{"formula": "amorphous ternary oxide containing gallium and zinc in a mole ratio of 1 to 2", "case": "Zn atom (bonded to 4 O; 2.34 Å from the defect) at interstitial H (charge -1; as a hydroxyl; nearest metals Zn at 2.3 Å, Zn at 2.4 Å, Zn at 2.4 Å, Zn at 2.7 Å and Ga at 2.9 Å)", "xc": "LAK on r2SCAN geometries", "remark": "such values missed their lab check; a learned potential made the glass; it may ionize in a larger cell; metals trap two of the electrons, and in HSE06 such forms are almost never as stable as charge +1; includes a lasting rearrangement of the glass", "quadrupole coupling C_Q of ⁶⁷Zn [MHz]": 19.4}
{"formula": "wurtzite GaN", "sg": "P63mc", "case": "F on N's site next to Mn on Ga's site, in its lowest form at each charge", "xc": "HSE06 hybrid DFT", "remark": "not checked against measurements", "lowest principal value of the elastic dipole (positive if it expands the crystal) (charge +1, Fermi level at the valence band top) [eV]": 8.7, "middle principal value of the elastic dipole (positive if it expands the crystal) (charge +1, Fermi level at the valence band top) [eV]": 11.5, "highest principal value of the elastic dipole (positive if it expands the crystal) (charge +1, Fermi level at the valence band top) [eV]": 12.2}
{"formula": "S/ZrN(100) with 9.5 S atoms nm⁻² adsorbed on the originally clean surface", "case": "cell area 0.84 nm²", "xc": "r2SCAN+rVV10", "remark": "a rebuilt layer, which a real surface needn't reach; the slab may be too thin", "number of broken back bonds in the cell": 16}
{"formula": "bare TiN(100)", "case": "surface Ti atom (bonded to 5 N, and to In of the adsorbate; 0.1 Å below the adsorbate-free surface's top heavy atom; one of 2 alike) beside the adsorbed product of the step InMe2* → InMe* + Me* (earlier: InMe3 dissociates at its bond to Me), coverage 0.86 per nm²", "xc": "r2SCAN on r2SCAN+rVV10 geometries", "remark": "the program warned about the relaxation's electronic state; the product may have lower forms", "Bader charge of Ti (ground state) [e]": 1.76, "Bader charge of Ti (with the core hole, counting its charge) [e]": 1.38, "range of the initial-state Ti 2p3/2 shifts over the like atoms (highest less lowest) [eV]": 0.18}
{"formula": "B-Nb2O5", "sg": "C2/c", "case": "Br_O, 4e position, CN = 2 (Nb), average neighbour distance 1.93 Å", "xc": "r2SCAN meta-GGA", "Bader charge of the Br atom (defect charge +7) [e]": 2.06, "Bader charge of the Br atom (defect charge +1) [e]": -0.48}
{"formula": "oxidation of the Ge-Si linkage of the cluster Ge(SiH3)2(OH)-SiH3, modelling SiGe, by aqueous CH₃COOOH in the presence of HF", "case": "+3 explicit H2O, [preassociated etchant] = 1 M, one-step oxidation", "xc": "ωB97M-V/SMD//B3LYP-D4", "remark": "this method missed its lab check; ωB97M-V's barriers for Ge and SiGe are far above those from measured etch rates", "gas-phase electronic part of the Gibbs energy barrier at 25 °C [kJ/mol]": 58.7, "continuum solvation part of the Gibbs energy barrier at 25 °C [kJ/mol]": 18.3, "zero-point part of the Gibbs energy barrier at 25 °C [kJ/mol]": -6.7, "thermal enthalpy part of the Gibbs energy barrier at 25 °C [kJ/mol]": -6.7, "entropic (-TΔS) part of the Gibbs energy barrier at 25 °C [kJ/mol]": 12.7}
{"formula": "OH adsorbed on amorphous Ta2O5 with 4.7 OH per nm²", "case": "coverage 0.79 per nm², reacted: OH2 (with H from the surface, unbound)", "xc": "ωB97M-V//r2SCAN+rVV10", "remark": "not checked against measurements; one small patch, and a learned potential made the glass; the surface is metastable, as it has a lower form; other products may be lower", "reactive adsorption energy from the gas (negative if exothermic) [eV]": -0.96}
{"formula": "single Zn atom on free-standing monolayer 1H-WSe2 with one Se of the top layer substituted by O", "case": "initial adsorption site, atom arriving from below", "xc": "r2SCAN+rVV10", "remark": "this method missed its lab check", "height above the sheet's mid-plane [Å]": -4.56}
{"formula": "Pca2₁ HfO2 with Mg on 3.12% and Mo on 3.12% of the cation sites", "case": "stress-free cell, one SQS of composition Hf30MgMoO64, uniform +P to -P reversal, polar ↔ spacer layers", "xc": "r2SCAN+rVV10", "remark": "not checked against measurements", "energy of the reversed state relative to the start, with the dopants left in place [meV per formula unit]": -1.1, "spontaneous polarization (half the charge switched along c) [μC/cm²]": 53.4}
{"formula": "zinc blende SiGe", "case": "Y_Si, an ordered alloy, charge 0, spin 1/2, about Cs symmetry, nucleus: Si with 4 Ge at 2.39 to 2.42 Å and 1 Y at 3.33 Å, 2.39 Å from the atom with the most spin", "xc": "PBEsol on HSE06 geometries", "remark": "sensitive to the k-mesh; the isotropic part lacks core polarization", "isotropic ²⁹Si hyperfine coupling a [MHz]": -16.5, "axial ²⁹Si hyperfine coupling b (A∥ = a + 2b) [MHz]": -1.43}
{"formula": "amorphous SiO2 with 4.1 OH/nm²", "case": "band of the bend of OH bonded to Si (the highest in wavenumber of 3 such; one mode per cell), simulation cell of 1.5 nm²", "xc": "DFT (PBEsol)", "remark": "not checked against measurements; one small patch, and a learned potential made the glass", "infrared intensity (per cell, field normal to the surface) [km/mol]": 23}
{"formula": "cyclo[CH2CHCHCHCHCH] adsorbed on Ru/Si-terminated CsCl-type RuSi(110) precovered with 14.4 Si per nm²", "case": "A = 0.97 nm²", "xc": "rev-vdW-DF2", "remark": "this method missed its lab check on clean surfaces", "formation energy (against CH4(g) and H2(g)) [eV]": 5.56, "change in adsorption energy from the clean surface (positive if weaker) [eV]": 0.16}